DFT results

DFT (r2SCAN) predicts that Ag<sub>2</sub>Nb<sub>4</sub>O<sub>11</sub> [Cc] has a mean Bader charge (Ag) of 0.75 e, a mean Bader charge (Nb) of 2.90 e and a mean Bader charge (O) of -1.19 e.
r²SCAN+rVV10 gives Ge(BF<sub>4</sub>)<sub>2</sub> [C2] an electron effective mass of 1.90 m_e.